Simulation summary

LDA predicts that P replacing Si (site 6 of 9) in GeSi3 (P3m1, #156) (11.1% P-doped) has a calculated energy gap between occupied and unoccupied states of 0.000 eV.

HSE06@PBE gives the (11-20) surface of ferroelectric LiNbO3 (R3c) (7.8 Å film) an electron affinity (EA) of 3.42 eV. In experiments on LiNbO3 (R3c), the electron affinity is 1.5 eV.

TPSS predicts that Al2In3BN6 (P31m, #157) (remark: doubtful: the cell and its end members may not have kept one structure) has an energy of mixing ΔE_mix (reference states: InAlN2 and InBN2, both in space group P3m1) of -3.642 meV per atom.

PET-OMat-S (machine-learned potential) predicts that a neutral Al vacancy (site 1 of 3) in Sc4GaAl3N8 (Pm) (32-atom cell, from the pure elements) has an energy of formation of 6.63 eV.